- germanium, In–H defect pair (In_Ge–H_i), at the measured lattice, charge 0, Cs symmetry, local vibrational mode: the 2nd highest of 3: hybrid DFT (HSE06) (remark: the cell may be too small) harmonic wavenumber for a supercell of 64 lattice sites with single-k-point sampling 707 cm^-1
- H-covered In0.5Ga0.5P(001)-2×2, band of the scissor of PH2 bonded to P (one mode per cell) at the reacting site after the step PH3(g) + H* → PH2* + H2(g) (at a surface P atom; with one H on each dimer), lateral cell size 1.3 nm²: DFT (PBEsol) (remark: the product may have lower forms) ν̃_harm 1039 cm^-1
- silicon, vacancy–H defect pair (v_Si–H_i), charge 0, Cs symmetry, local vibrational mode: the 2nd highest of 3, a bend or wag of H across its bond to Si: DFT (r2SCAN) ν_harm 616 cm^-1, harmonic wavenumber for a supercell of 64 lattice sites with single-k-point sampling 621 cm^-1, harmonic LVM frequency ω with one ³⁰Si instead of ²⁸Si at a distance of 1.49 Å from the defect H atom 615 cm^-1
- 4H-silicon carbide, Cl–O defect pair (Cl_C–O_i), 4H polytype, charge +3, C1 symmetry, local vibrational mode: the only one, an asymmetric C-O-Si stretch: HSE06 at r²SCAN's lattice (remark: the structure may be metastable in r2SCAN) ν_harm 1242 cm^-1
- a-SiO2 terminated by OH at an areal density of 4.1 nm⁻², band of the N-C stretch of CH3 bonded to N (mixed with the C-C stretch of CH3 bonded to C; 2 modes per cell) at the reacting site after the step O-H* + O-Hf(NEtMe)3* → (O)2Hf(NEtMe)2* + HNEtMe (earlier: Hf(NEtMe)4 binds at O-H and loses NEtMe as HNEtMe), lateral cell size 1.5 nm²: r²SCAN+rVV10 (remark: such values missed their lab check in r2SCAN+rVV10; one small patch, and a learned potential made the glass; the product may have lower forms) intensity-weighted mean harmonic frequency 992 cm^-1
- ordered Hf0.5Zr0.5O2 (Pc), C atom occupying an O lattice site, polar orthorhombic phase, Hf and Zr in alternate (001) planes, charge +2, at a 4-fold site of O, C1 symmetry, local vibrational mode: the 2nd highest of 2, an asymmetric O-C-Zr stretch: HSE06 at r²SCAN's lattice (remark: its lab check passed, but had no case like this) ν_harm 887 cm^-1
- β-silicon nitride (P6_3/m), Hf–Mg defect pair (Hf_Si–Mg_Si), charge -1, C1 but nearly Cs symmetry, local vibrational mode: the highest of 2, mostly of atoms other than the defect's Mg: RPBE at r²SCAN's lattice ν_harm 1209 cm^-1
- monoclinic HfO2 (P21/c), vacancy of O next to interstitial H, charge -2, at a 4-fold site of O, C1 symmetry, local vibrational mode: the highest of 3: PBEsol at r²SCAN's lattice ν_harm 1445 cm^-1
- wurtzite GaN (P63mc), Al on Ga's site next to interstitial N, charge -1, C1 symmetry, local vibrational mode: the 3rd highest of 8, mostly of atoms other than the defect's N and Al: PBEsol at r²SCAN's lattice (remark: may lie within the host's longitudinal optical band) ν_harm 737 cm^-1
- α-Al2O3(0001) (hydroxylated, bridging OH: 15.3 nm⁻²), gain peak (mostly the O-H stretch of hydrogen-bonded OH bonded to two Al) in the infrared difference spectrum (after less before, reacting groups only, field normal to the surface, 20 cm-1 line width) of the step O-H* + SiCl4 → O-SiCl3* + HCl, lateral cell size 1.4 nm²: r²SCAN+rVV10 (remark: such values missed their lab check in r2SCAN+rVV10; the product may have lower forms) ν̃_harm 3771 cm^-1
- gaseous CoClBr⁺, quintet, cation of: bromochlorocobalt: ωB97X-D3(BJ) harmonic wavenumber of normal mode 1 of 4 in order of increasing frequency 34 cm^-1, harmonic wavenumber of normal mode 2 of 4 in order of increasing frequency 54 cm^-1, harmonic wavenumber of normal mode 3 of 4 in order of increasing frequency 207 cm^-1, harmonic wavenumber of normal mode 4 of 4 in order of increasing frequency 530 cm^-1
- gaseous RhClBr2⁺, quartet, cation of: dibromochlororhodium: ωB97X-D3(BJ) (remark: a ground state's spin is unsure; the ion may have a lower form) harmonic wavenumber of normal mode 1 of 6 in order of increasing frequency 76 cm^-1, harmonic wavenumber of normal mode 2 of 6 in order of increasing frequency 82 cm^-1, harmonic wavenumber of normal mode 3 of 6 in order of increasing frequency 98 cm^-1, harmonic wavenumber of normal mode 4 of 6 in order of increasing frequency 311 cm^-1, harmonic wavenumber of normal mode 5 of 6 in order of increasing frequency 345 cm^-1, harmonic wavenumber of normal mode 6 of 6 in order of increasing frequency 471 cm^-1